PBEsol predicts that 14.3 O atoms per nm² between two CsCl-type RuAl(110) crystals (stacking from bottom to top, close-packed rows parallel) (remark: the same calculation in r2SCAN missed its lab check; an idealized interface; the parted faces rebuild; a lower structure may exist) has a minimum work of separation of 1.79 J m⁻². r2SCAN predicts that Cu interstitial in a-Si2N2O (in charge state +1, mean value across supercells) (remark: a learned potential made the glass) has a Bader charge of Cu at the migration saddle point of 0.64 e, a net spin moment at the migration saddle point of 0 Bohr magnetons, a Cu nearest-neighbor distance at the top of the migration barrier of 1.96 Å and a strain energy of the amorphous host at the migration saddle point of 0.67 eV. HSE06 gives a vacancy of N next to interstitial H in β-Si3N4 in P63/m (charge -1, spin 1/2, on the N site with 3 Si at a mean 1.74 Å, about C1 symmetry, nucleus: Si with 1 H at 1.71 Å and 3 N at 1.77 to 1.81 Å, 2.93 Å from the atom with the most spin) (remark: this charge is never the stable one; the isotropic part lacks core polarization) a smallest-magnitude principal value of the ²⁹Si hyperfine tensor of -415 MHz, a ²⁹Si hyperfine parameter A2 (principal values ordered by magnitude) of -420 MHz and a largest-magnitude principal value of the ²⁹Si hyperfine tensor of -481 MHz. r2SCAN gives the self-adatom on the (100) surface of face-centered cubic rhodium (bulk-terminated surface) (remark: not checked against measurements; may include the magnetism of the slab's underside; uses lower magnetic states in which it wasn't relaxed) a formation energy relative to the bulk of 0.73 eV. r2SCAN ΔSCF on HSE06 geometries gives an O atom (bonded to 1 Si at 1.62 Å and 1 Hf at 1.97 Å with an angle of 129°; 1.0 Å into the amorphous HfO2 from the SiO2/HfO2 interface nearest the channel's lower face) in a stack of HfO2/nitrided SiO2 on Si(001) (remark: atoms' shifts narrowly missed their lab check; one small model of the interface; a final state kept from drawing electrons into an empty level; includes this model's interface dipole) an O 1s core-level shift relative to the mean binding energy inside the amorphous SiO2 on the channel's top face of -0.76 eV. DLPNO-CCSD(T)/CBS//B3LYP-D4 plus ωB97M-V/SMD solvation gives the aqueous oxidation of the Ge-H bond of GeF3-H by HO2⁻ (3 further explicit waters, etchant at 1 mol/L, an alternative to the lowest path found, multistep oxidation) (remark: this method missed its lab check; rough, as a constrained structure stands in for a saddle; ωB97M-V's barriers for Ge and SiGe are far above those from measured etch rates) a free energy of activation ΔG_act (25 °C, max. rise from reactants or any prior minimum) of 131.8 kJ mol⁻¹. r2SCAN predicts that P21/c ZrO2 with 9.38% of the cations replaced by Sr, charge-balanced by O vacancies at 4.69% site concentration (relaxed lattice parameters and positions (zero stress), one Zr29Sr3O61 SQS, no configurational averaging) (remark: not checked against measurements) has a one third of the trace of the optical dielectric tensor of 4.64. r2SCAN+rVV10 gives the reaction MoCl5 → MoCl4* + Cl* at a full inhibitor layer of thiophene (bound by thiophene → C4H4S*; 2.7 per nm²), less one molecule per cell, on bare W(110) surface (1.48 nm² supercell) a transition-state Mo–Cl distance (reacting atoms) of 3.10 Å, a transition-state Mo–W distance (reacting atoms) of 3.26 Å and a transition-state Cl–W distance (reacting atoms) of 3.01 Å. detailed balance with unit sticking on optB88-vdW//rev-vdW-DF2 gives BH2OC(CH3)(CHC(CH3)(O)) on the (10-11) surface of ruthenium (remark: the same calculation in rev-vdW-DF2 missed its lab check on binding energies; some starts fell apart, so it may be short-lived) a log10 k_des(200 °C) in s⁻¹ of -11.3, a log10 k_des(300 °C) in s⁻¹ of -6.0 and a log10 k_des(400 °C) in s⁻¹ of -2.4. B2GP-PLYP-D3(BJ)//ωB97X-D3(BJ) gives the gas-phase dissociation Pt(acac) → Pt + acac (acac: acetylacetonato) (remark: not checked against measurements; a ground state's spin is unsure) a bond dissociation energy at 0 K of 2.96 eV. LAK on r2SCAN geometries predicts that heavily doped β-Ga2O3 (C2/m) in which Al occupies 1.67% of the Ga positions (N_Al = 6.3×10²⁰ cm⁻³) (neutral dopant in a periodic supercell, site coordinated by 6 O, undoped r2SCAN lattice parameters, Cs site symmetry, without SOC) (remark: the same calculation in HSE06 missed its lab check; another form is close in energy, and other methods may prefer it) has a calculated Eg(doped) − Eg(undoped), taken between host-like band edges of 0.008 eV. r2SCAN gives C11b WSi2 with S substituted on W sites at the (114)[1-10] symmetric tilt grain boundary (solute on the W site 1.5 Å away from the interface plane, boundary area of 0.82 nm² per solute atom) (remark: not checked against measurements; the solute relaxes over 1 Å off that site) a segregation energy relative to a substitutional site in bulk WSi2 (negative = favorable segregation) of -1.80 eV. r2SCAN+rVV10 predicts that the reaction Bi (adatom) + Ge (top layer) → Bi (top layer) + Ge (adatom) (incorporation of an adatom) on clean Si(001)-2×1, with its top layer of Ge (2.36 nm² supercell) (remark: its k-points omit Γ, so the gap may be too wide) has a highest occupied level of the slab (with Bi as an adatom, relative to vacuum) of -4.96 eV, a lowest unoccupied level of the slab (with Bi as an adatom, relative to vacuum) of -4.35 eV, a highest occupied level of the slab (with Bi in the top layer, and the Ge atom that it displaced as an adatom nearby, relative to vacuum) of -5.17 eV and a lowest unoccupied level of the slab (with Bi in the top layer, and the Ge atom that it displaced as an adatom nearby, relative to vacuum) of -4.63 eV. r2SCAN gives a near-interface Si_C defect in SiO2/4H-SiC(1-100) (mixed O/Si coordination (1 O, 3 Si), 0.2 Å inside a-SiO2 from interface 1) (remark: one site in one model; one charge is only metastable; the same calculation in HSE06 missed its lab check) a defect level (0/-1) above EV of 4H-SiC of 3.10 eV and a defect level (-1/-2) above EV of 4H-SiC of 3.53 eV. r2SCAN with semicore states predicts that an O atom (bonded to 2 Ga and 2 Zn at 1.88 to 2.17 Å) in low-density amorphous structure of InGaZnO4 at 5.24 grams per cubic centimetre (quenched sample no. 3, free of defects) (remark: such values missed their lab check; a learned potential made the glass) has a ¹⁷O QCC (C_Q) of 2.24 MHz. B3LYP-D4/C-PCM gives the aqueous-phase F⁻ attack that cleaves the Si–N bond of the SiN_x model cluster Si(NHSiH3)(NH2)2-NH2 (3 extra explicit H2O, [etchant] = 1 M, associative pathway) (remark: this method missed its lab check; ωB97M-V's Si-N barriers are far below those from measured etch rates) a Gibbs free energy rise ΔG (25 °C, between the two barrier-defining points of ωB97M-V) of 77.6 kJ mol⁻¹. PBEsol ΔSCF on r2SCAN+rVV10 geometries predicts that a C atom (bonded to H and 2 C, and to Ti of the surface) of intact adsorbed MgCp2 on bare C54-TiSi2(001) (coverage 0.64 per nm²) (remark: not checked against measurements; the thin slab distorts; the surface is metastable, as it has a lower form; partly dissociated, with a bond stretched by over 18%) has a core-level C 1s binding-energy shift (relative to C bonded to H, 2 C and Mg in gaseous MgCp2, after adding the adsorbate-free surface's work function) of -2.06 eV. ωB97X-D3(BJ) predicts that gaseous ZrCl4(PH3)⁺ (doublet, cation of: tetrachloro(phosphine)zirconium) has a ZPE of 0.886 eV. DD-PBE0 gives the F_O defect in a-In-Zn-O (In/Zn = 5/1) (O site, originally CN = 4 with r(O–In) = 2.08, 2.13, 2.17, 2.27 Å) (remark: a learned potential made the glass; not checked against measurements; one site in one model; includes a lasting rearrangement of the glass) an O vacancy filling energy relative to ½F2 (q = 0 empty, q = +1 filled, EF at the CBM, negative if exothermic) of -4.63 eV and an O vacancy filling energy relative to ½F2 (q = +2 empty, q = +1 filled, EF at the CBM, negative if exothermic) of -4.36 eV. r2SCAN gives a Zn atom (bonded to 4 O; to 5 O without the defect; 2.43 Å from the defect) at an O vacancy (charge +2; the missing O was bonded to 3 In and 2 Zn; nearest metals Zn at 2.2 Å, In at 2.4 Å, In at 2.4 Å, Zn at 2.4 Å and In at 2.6 Å) in amorphous In-Zn-O with In:Zn = 1:2 (remark: such values missed their lab check; a learned potential made the glass) a ⁶⁷Zn NQCC (C_Q) of 20.0 MHz and an electric-field-gradient (EFG) asymmetry η of 0.61. ωB97M-V//ωB97X-D3(BJ) gives the gas-phase dissociative electron attachment e⁻ + Hf(OMe)3(SMe) → Hf(OMe)2(SMe)⁻ + OCH3 (remark: not checked against measurements) a thermodynamic threshold energy at 0 K of 4.74 eV. transition-state theory on rev-vdW-DF2//r2SCAN+rVV10 (no better than guessing on published processes) predicts that the initial uptake of (cyclopentadienyl)tris(dimethylamido)hafnium with no inhibitor on adsorbate-free Cu(111) paired with AlN(0001) bearing one NH2 or NH3 on each surface Al atom in a 3:1 ratio (precursor pressure of 10 Pa) (remark: this method missed its lab check on sticking probabilities; first steps on ideal surfaces, not a film's selectivity; this approach missed its lab check on selectivity; uptake on AlN may be too high; uptake on Cu(111) may be too high) has a log10(R_Cu(111)/R_AlN) for uptake at 150 °C of 24.7, a log10(R_Cu(111)/R_AlN) for uptake at 250 °C of 20.3 and a log10(R_Cu(111)/R_AlN) for uptake at 350 °C of 17.4. r2SCAN ΔSCF gives an In atom (neighbours O at 2.08, 2.12, 2.13, 2.15, 2.26 and 2.46 Å; nearest metal Zn at 3.02 Å) in amorphous indium gallium zinc oxide with an atomic ratio of In:Ga:Zn = 5:1:6 (quenched sample no. 4, free of defects) (remark: not checked against measurements; a learned potential made the glass) an In 3d core-level binding energy shift relative to the In average in the defect-free film of -0.26 eV. transition-state theory on r2SCAN+rVV10 predicts that the reaction RuO4 → RuO3* + O* at a full inhibitor layer of CF3COOH (bound by CF3COOH → C2O2F3* + ½ H2; 5.6 per nm²), less one molecule per cell, on clean TiN(100) (surface cell area 1.78 nm², p = 10 Pa) (remark: not checked against measurements; with estimated vibrations) has an Arrhenius activation energy referenced to the adsorbed state at 250 °C of 0.99 eV, a log10 of the frequency factor for reaction of the adsorbed molecule in s⁻¹ at 250 °C of 13.2, a lg(k/s⁻¹) for the reaction starting from the adsorbed state, 250 °C of 3.7, a log10 of the reverse rate constant in s⁻¹ at 250 °C of 9.7 and a log10(r_fwd / s⁻¹) per site at 250 °C, reverse reaction neglected of 3.6.